| crystal | symmetry | system | method | remark | formation energy [eV] |
|---|---|---|---|---|---|
| FePd7 | Fm-3m | neutral Pd-on-Fe antisite, 32-atom cell, Fe-rich | r2SCAN | - | 0.35 |
| PbCd2STe2 | P3m1 | neutral Pb vacancy, 24-atom cell, from the pure elements | PBEsol | - | 1.89 |
| NbPd6Cu | P4/mmm | neutral Pd vacancy (next to 4 Nb and 8 Pd), 32-atom cell, from the pure elements | PBEsol | - | 1.91 |
| In8P4As3Sb | P3m1, No. 156 | neutral native indium interstitial, 48 atoms per supercell, pure elements as reference | PET-MAD-S 1.6 (machine-learned potential) | - | 1.64 |
| YSc3In2N6 | P3m1 | neutral F interstitial, 48-atom cell, from the pure elements | PET-MAD-S 1.6 (machine-learned potential) | - | -0.16 |
| Sn3Ge5 | Pmm2, No. 25 | neutral germanium monovacancy (site 1 of 3), supercell of 32 atoms, under tin-rich conditions | HSE06 | doubtful: it includes the strain energy of another functional's geometry | 2.52 |
| CsNa2CuS2 | I4mm | neutral S vacancy (site 2 of 2), 30-atom cell, from the pure elements | MACE-MPA-0 (machine-learned potential) | - | 3.63 |
| BaSrMg4 | F-43m, No. 216 | neutral native strontium interstitial, 24 atoms per supercell, pure elements as reference | LAK | doubtful: it includes the strain energy of another functional's geometry | 2.48 |
| La4Rh | I4_1/amd, No. 141 | neutral rhodium monovacancy, supercell of 30 atoms, under rhodium-rich conditions | r2SCAN | - | 2.48 |
| Na3POS3 | Cmc2_1, No. 36 | neutral interstitial hydrogen, 32 atoms per supercell, pure elements as reference | HSE06 | - | 1.87 |
| Cs2TeCl4I2 | I4/mmm | neutral I-on-Te antisite, 36-atom cell, from the pure elements | r2SCAN | - | 2.80 |
| Pd6B | C2/c | neutral H interstitial, 42-atom cell, B-rich | PBEsol | - | -0.31 |